Computed values

| crystal | system | method | remark | result |
|---|---|---|---|---|
| shorted thin-film capacitor of wurtzite-structured Al₀.₆₇Sc₀.₃₃N(0001) with Ta-terminated TaC(111) as top and bottom electrodes | 8 cation layers thick, ordered alloy with minority cations in zigzag chains, rock-salt TaC strained to match the film, abrupt interfaces, single domain | PBEsol on r²SCAN+rVV10 geometries | the same calculation in HSE06 missed its lab check; carriers spilled into the film in r2SCAN+rVV10, so barriers and fields reflect a pinned band edge, not the interface | electron barrier height for polarization directed away from the interface 0.68 eV; conduction-band offset from the electrode Fermi level (P toward the interface) -0.43 eV; p-type SBH (polarization away from the interface) 1.75 eV; hole injection barrier at the electrode to which the polarization points 2.87 eV |
| hexagonal gallium(III) nitride | Nᵢ center, N↑ − N↓ equivalent to 1 μB at q = +2 and 2 μB at q = +1 | HSE06 | such values missed their lab check | Franck–Condon relaxation energy in charge state +2 after a vertical transition from charge state +1 0.85 eV; Huang–Rhys factor on the q = +2 potential energy surface, starting from the q = +1 structure 24; effective phonon energy ħΩ in charge state +2, along the +2/+1 configuration coordinate 32 meV; Franck–Condon relaxation energy in charge state +1 after a vertical transition from charge state +2 1.10 eV; Huang–Rhys factor on the q = +1 potential energy surface, starting from the q = +2 structure 27; effective phonon energy ħΩ in charge state +1, along the +2/+1 configuration coordinate 38 meV |
| a-InGaZnO₄ at a low density of 4.75 g/cm³ | O atom (neighbours Ga at 1.82 Å (which has 4 O), In at 2.05 Å (4 O), Zn at 2.17 Å (4 O); 3.08 Å from the defect) at an O vacancy holding one H (charge +1; as H on metal; the missing O was bonded to 2 In and 1 Ga; nearest metals Ga at 1.7 Å, In at 2.1 Å, Zn at 3.3 Å, In at 3.4 Å and In at 3.6 Å) | HSE06 on r²SCAN geometries | such values missed their lab check; a learned potential made the glass; includes a lasting rearrangement of the glass | electric quadrupole coupling constant C_Q of the O-17 nucleus 4.64 MHz; quadrupolar asymmetry 0.59 |
| F at the Σ5 (001) twist GB in bcc Mo | 1 solute atom per 0.99 nm² | r2SCAN | not checked against measurements | segregation energy to the free surface, referenced to a substitutional solute in bulk Mo, most favourable site on either fracture surface (negative favours segregation) -5.64 eV |